{"formula": "La2IrAu3Ga4", "sg": "P-4m2", "xc": "DFT (r2SCAN)", "volume-normalised absorption cross-section of a small spherical particle in water over 400–700 nm [μm²/μm³]": 21, "volume-normalised absorption cross-section of a small spherical particle in water over 700–1350 nm [μm²/μm³]": 5.8}
{"formula": "In3AgY2", "sg": "#156", "xc": "DFT (r2SCAN)", "volume-normalised absorption cross-section of a small spherical particle in water over 400–700 nm [μm²/μm³]": 13, "volume-normalised absorption cross-section of a small spherical particle in water over 700–1350 nm [μm²/μm³]": 3.4}
{"formula": "Hf3ZnN", "sg": "C2/m", "xc": "DFT (r2SCAN)", "volume-normalised absorption cross-section of a small spherical particle in water over 400–700 nm [μm²/μm³]": 14, "volume-normalised absorption cross-section of a small spherical particle in water over 700–1350 nm [μm²/μm³]": 4.9}
{"formula": "RuCa2O4", "sg": "#139", "xc": "DFT (r2SCAN)", "volume-normalised absorption cross-section of a small spherical particle in water over 400–700 nm [μm²/μm³]": 6.5, "volume-normalised absorption cross-section of a small spherical particle in water over 700–1350 nm [μm²/μm³]": 16}
{"formula": "Sn2PdMgLa", "sg": "#119", "xc": "DFT (r2SCAN)", "volume-normalised absorption cross-section of a small spherical particle in water over 400–700 nm [μm²/μm³]": 17, "volume-normalised absorption cross-section of a small spherical particle in water over 700–1350 nm [μm²/μm³]": 6.2}
{"formula": "NiHoGe", "sg": "#62", "xc": "DFT (r2SCAN)", "volume-normalised absorption cross-section of a small spherical particle in water over 400–700 nm [μm²/μm³]": 16, "volume-normalised absorption cross-section of a small spherical particle in water over 700–1350 nm [μm²/μm³]": 7.1}
{"formula": "Ti2HfAs2", "sg": "#127", "xc": "DFT (r2SCAN)", "volume-normalised absorption cross-section of a small spherical particle in water over 400–700 nm [μm²/μm³]": 15, "volume-normalised absorption cross-section of a small spherical particle in water over 700–1350 nm [μm²/μm³]": 4.7}
{"formula": "RhPd5Zn6", "sg": "Cmmm", "xc": "DFT (r2SCAN)", "volume-normalised absorption cross-section of a small spherical particle in water over 400–700 nm [μm²/μm³]": 22, "volume-normalised absorption cross-section of a small spherical particle in water over 700–1350 nm [μm²/μm³]": 6.2}
{"formula": "InZn7Ca2", "sg": "#115", "xc": "DFT (r2SCAN)", "volume-normalised absorption cross-section of a small spherical particle in water over 400–700 nm [μm²/μm³]": 23, "volume-normalised absorption cross-section of a small spherical particle in water over 700–1350 nm [μm²/μm³]": 3.8}
{"formula": "InMgSr2", "sg": "#225", "xc": "DFT (r2SCAN)", "volume-normalised absorption cross-section of a small spherical particle in water over 400–700 nm [μm²/μm³]": 28, "volume-normalised absorption cross-section of a small spherical particle in water over 700–1350 nm [μm²/μm³]": 7.8}
{"formula": "PtPd9Hf2", "sg": "#123", "xc": "DFT (r2SCAN)", "volume-normalised absorption cross-section of a small spherical particle in water over 400–700 nm [μm²/μm³]": 10, "volume-normalised absorption cross-section of a small spherical particle in water over 700–1350 nm [μm²/μm³]": 4.8}
{"formula": "Ni2InGa", "sg": "P4/mmm", "xc": "DFT (r2SCAN)", "volume-normalised absorption cross-section of a small spherical particle in water over 400–700 nm [μm²/μm³]": 19, "volume-normalised absorption cross-section of a small spherical particle in water over 700–1350 nm [μm²/μm³]": 9.4}
{"formula": "Mo5CrSi2", "sg": "P-4m2", "xc": "DFT (r2SCAN)", "volume-normalised absorption cross-section of a small spherical particle in water over 400–700 nm [μm²/μm³]": 8.7, "volume-normalised absorption cross-section of a small spherical particle in water over 700–1350 nm [μm²/μm³]": 3.8}
{"formula": "Bi5LaCa2", "sg": "#139", "xc": "r2SCAN+rVV10", "volume-normalised absorption cross-section of a small spherical particle in water over 400–700 nm [μm²/μm³]": 16, "volume-normalised absorption cross-section of a small spherical particle in water over 700–1350 nm [μm²/μm³]": 6.1}
{"formula": "Pt8LaCaB2", "sg": "#191", "xc": "DFT (r2SCAN)", "volume-normalised absorption cross-section of a small spherical particle in water over 400–700 nm [μm²/μm³]": 14, "volume-normalised absorption cross-section of a small spherical particle in water over 700–1350 nm [μm²/μm³]": 4.0}
{"formula": "ZnPd3Ba4", "sg": "#25", "xc": "DFT (r2SCAN)", "volume-normalised absorption cross-section of a small spherical particle in water over 400–700 nm [μm²/μm³]": 22, "volume-normalised absorption cross-section of a small spherical particle in water over 700–1350 nm [μm²/μm³]": 8.1}